Calculated properties

Compound & System & Functional & Remark & Log10 of the reaction probability per collision (400 °C) \\
\hline
bare TiN(100) slab & reaction [C3H4F3S]* + MoCl5 → Cl* + [C3H4F3S]MoCl4 at a full inhibitor layer of CF3C2H4SH (bound by CF3C2H4SH → C3H4SF3* + ½ H2; 5.6 per nm²), less one molecule per cell,, 1.78 nm² cell, gas at 10 Pa & transition-state theory on r2SCAN+rVV10 & not checked against measurements; from a constrained structure, not a true saddle; the top may be a constrained point on the way into the layer; with estimated vibrations & -10.3 \\